## Zn8SSeTe6 (Pmm2, No. 25), neutral Te_Zn center (next to 1 S and 3 Te), supercell size: 32 atoms
DFT (r2SCAN) results
mean outward shift of the defect site's first shell of neighbours: 0.289 Å
largest shift of a host atom: 0.675 Å

## RuPdSi4 (R-3m)
rMS-RPBEl results
remark: doubtful: it includes the strain energy of another functional's geometry
energy of formation: -0.3 eV per atom

## NbCoP (Pnma), (100) surface, 12.1 Å film
hybrid DFT (HSE06) results
work function: 4.7 eV

## 1T-VSe2 (P-3m1, No. 164), Pb_V center, dopant: Pb, 11.1%
HSE03 results
net spin moment of the cell: 9.733 μB
largest spin moment on one atom: 1.992 μB

## Au2MnMg (P4/mmm, No. 123), (110) facet, 11.3 Å thick film
DFT-PBEsol results
net moment: 1.1 μB per atom

## ZnPtBa (P-6m2, No. 187)
HISS results
calculated band gap: 0.0 eV

## VAlGa2Mg2S6Se2 (Cm, No. 8)
hybrid DFT (HSE06) results
largest spin moment on one atom: 1.889 μB
median energy of the optical transitions: 7.729 eV

## AlZr2Si2, film with its surfaces parallel to the (100) planes, around 8 Å in thickness, indices relative to the ordered structure's axes, outermost Al exchanged for In
hybrid DFT (HSE06) results
calculated band gap: 0.0 eV